DD-r2SCAN gives the Nb_{Hf}–Hᵢ complex in baddeleyite-type HfO₂ (net spin 1 μB at charge -1 and 2 μB at charge -2, in a metastable form at charge -1) (remark: the pair isn't bound at some charges) a double acceptor level (2-/-) above E_v of 5.09 eV and a double acceptor level (2-/-) below E_c of 1.49 eV.
r2SCAN+rVV10 on r2SCAN geometries gives an extra Ir atom in amorphous HfAl2O5 (mean over cells' lowest sites) (remark: not checked against measurements; a learned potential made the glass) a triple donor level (2+/3+) above E_v of 0.86 eV, a double donor level (+/2+) above E_v of 1.66 eV and a transition level (-/+) above E_v of 3.06 eV.
dielectric-dependent range-separated hybrid r2SCAN gives S-site Ta in free-standing 2H-MoS₂ single layer (remark: such values missed their lab check) a donor level (0/+) above E_v of 1.53 eV, a donor ionization energy (0/+) of 1.22 eV, an absolute (+1/0) transition level (vacuum level = 0) of -5.13 eV, an acceptor ionization energy (-/0) of 2.58 eV, an acceptor level (-/0) below E_c of 0.18 eV and an absolute (0/-1) transition level (vacuum level = 0) of -4.08 eV.
DFT-HSE06 predicts that the point defect Pd_{Ti} in antiferrodistortive SrTiO₃ (net spin 1 μB at charge -1 and 2 μB at charge -2) (remark: depends on the cell's size; may include a distortion of the host itself) has a double acceptor level (2-/-) above E_v of 2.26 eV and a double acceptor level (2-/-) below E_c of 1.10 eV.
DFT-r2SCAN predicts that the Be_{Ga}–Ca_{Ga} complex in GaN (net spin 1 μB at charge -1 and 0 μB at charge -2) (remark: the pair isn't bound at some charges; this method missed its lab check) has a double acceptor level (2-/-) above E_v of 0.95 eV and a double acceptor level (2-/-) below E_c of 1.41 eV.
DD-RSH-CAM gives the point defect Ptᵢ in γ-InSe (remark: a lower state may be missing; spin-orbit coupling matters here, and is left out; less sure for a partly filled d or f shell; this method missed its lab check) a donor level (0/+) above E_v of 0.13 eV and a donor ionization energy (0/+) of 1.31 eV.
DFT-HSE06 predicts that the point defect Be_{Ta} in ferroelectric LiTaO₃ (remark: a charge may not be stable; the host's gap is unsure) has a double donor level (+/2+) above E_v of 1.81 eV, a double donor level (+/2+) below E_c of 3.62 eV, a donor level (0/+) above E_v of 2.05 eV and a donor ionization energy (0/+) of 3.38 eV.
DFT-HSE06 predicts that the point defect Mn_{Al} in Al₇BN₈ (space group Cm) (an ordered alloy, on the 4b site with 4 N neighbours at a mean 1.90 Å) (remark: less sure for a partly filled d or f shell; the host's gap may be too narrow; this method missed its lab check) has a double donor level (+/2+) above E_v of 1.15 eV, a double donor level (+/2+) below E_c of 3.89 eV, a donor level (0/+) above E_v of 1.40 eV, a donor ionization energy (0/+) of 3.64 eV, an acceptor ionization energy (-/0) of 2.22 eV and an acceptor level (-/0) below E_c of 2.83 eV.
HSE06 on r2SCAN geometries gives an isolated La atom dissolved in bond-switching-generated amorphous SiO₂ of standard density (mean over cells' lowest sites) (remark: not checked against measurements; the glass is a bond-switching model) a triple donor level (2+/3+) above E_v of 3.14 eV, a double donor level (+/2+) above E_v of 3.27 eV and a donor level (0/+) above E_v of 5.96 eV.
r2SCAN with HSE06 band edges predicts that interstitial Si in ScAl7N8 (space group Cm) (an ordered alloy) (remark: a lower state may be missing; not converged with the cell's size; the host's gap may be too narrow) has an acceptor ionization energy (-/0) of 3.83 eV and an acceptor level (-/0) below E_c of 1.51 eV.
DD-r2SCAN gives the Mg_{C}–Sn_{C} complex in C (space group Fd3̄m) (in its lowest form at each charge) a donor level (0/+) above E_v of 0.89 eV, a pressure coefficient of ε(+1/0) − E_V of 2 meV/GPa and a pressure coefficient of the (+1/0) transition level relative to the conduction band, as depth below the CBM of 4 meV/GPa.
DFT-HSE06 gives the point defect Feᵢ in rhombohedral LaAlO₃ (space group R3̄c) (remark: a lower state may be missing; less sure for a partly filled d or f shell; r2SCAN misplaces the host's 4f levels; the host's gap may be too narrow; this method missed its lab check) a triple donor level (2+/3+) above E_v of 1.65 eV, a triple donor level (2+/3+) below E_c of 3.83 eV, a double donor level (+/2+) above E_v of 2.99 eV, a double donor level (+/2+) below E_c of 2.48 eV, a donor level (0/+) above E_v of 3.85 eV and a donor ionization energy (0/+) of 1.63 eV.